Computed values

ordered Pb2HgS1.5Se1.5 (C2/m)
functional: rVV10
remark: doubtful: it includes the strain energy of another functional's geometry
formation energy per atom: -0.4 eV atom⁻¹

CV2 (P-3m1)
functional: LDA (VWN)
density of states within about 0.4 eV of the Fermi energy: 0.651 states/eV per atom

ScBiSb2S6 (R3m)
functional: SevenNet-l3i5+D3(BJ) (machine-learned potential)
Voigt–Reuss–Hill shear modulus: 19.07 GPa
E_VRH: 49.11 GPa
stiffness matrix element C11: 82.60 GPa
stiffness matrix element C12: 30.37 GPa
stiffness matrix element C13: 23.95 GPa
stiffness matrix element C33: 44.37 GPa

ordered Hf0.5Zr0.5O2 (I-4m2), +1.5% biaxial strain parallel to (001), zero out-of-plane strain
functional: vdW-DF-C09
strain-induced change in total energy: 8.853 meV per atom
mean in-plane normal stress in the tension-positive convention: 6.416 GPa

Al2Zn3S5Se (R3)
functional: r²SCAN
remark: without LO-TO splitting
highest-frequency Γ mode without LO–TO splitting: 438 cm-1

Sn4SrSe5 (Immm), -3% [010] uniaxial strain
functional: HISS
theoretical minimum direct energy gap: 0.461 eV
strain-induced change in total energy: 11.55 meV per atom
axial stress under uniaxial loading (tensile positive): -4.672 GPa

V2Nb2CN (P3m1)
functional: PET-MAD-S 1.6 (machine-learned potential)
stiffness matrix element C11: 350.7 GPa
stiffness matrix element C12: 110.5 GPa
stiffness matrix element C13: 135.9 GPa
stiffness matrix element C33: 370.1 GPa
stiffness matrix element C44: 8.61 GPa

BiPb2Sr (P4/mmm), +1.6% isotropic strain within the (110) plane
functional: LDA (VWN)
remark: doubtful
density of states within about 0.2 eV of the Fermi energy: 0.568 states/eV per atom